Simulation summary

## BaSr3Pd (space group I4mm)
hybrid DFT (HSE06) results
remark: doubtful: it includes the strain energy of another functional's geometry
energy of formation: -0.34 eV per atom

## monoclinic Ba$_{3}$NF$_{3}$ (space group P2$_{1}$/m)
DFT-PBEsol results
energy of formation: -2.67 eV per atom

## tetragonal MgCs$_{2}$Br$_{4}$ (space group I4/mmm)
DFT-PBEsol results
energy of formation: -1.83 eV per atom

## orthorhombic Ni$_{2}$Nb (space group Cmcm)
DFT-PBEsol results
energy of formation: -0.27 eV per atom

## monoclinic Bi$_{2}$Sc$_{2}$Sb$_{2}$Te$_{9}$ (space group Cm)
vdW-DF-cx results
remark: doubtful: it includes the strain energy of another functional's geometry
energy of formation: -0.53 eV per atom

## tetragonal RhMn$_{4}$Ta$_{5}$ (space group P4/mmm)
DFT (r2SCAN) results
energy of formation: -0.17 eV per atom

## Cr12PdRh3 (space group Fm-3)
MS1 results
energy of formation: 0.30 eV per atom

## Rb4K2AsBi (space group P3m1)
DFT (r2SCAN) results
energy of formation: -0.44 eV per atom

## monoclinic Cu$_{3}$Co$_{3}$Ni$_{5}$ (space group Cm)
DFT-PBEsol results
energy of formation: 0.07 eV per atom

## monoclinic SnVSSe$_{3}$ (space group Pm), sheet, number of layers: 1
rVV10 results
energy of formation: -0.37 eV per atom

## Mo3CoNi2Si3 (space group Imm2)
hybrid DFT (HSE06) results
remark: doubtful: it includes the strain energy of another functional's geometry
energy of formation: 0.15 eV per atom

## orthorhombic ZrAsS (space group Immm)
MS0 results
remark: doubtful: it includes the strain energy of another functional's geometry
energy of formation: -1.34 eV per atom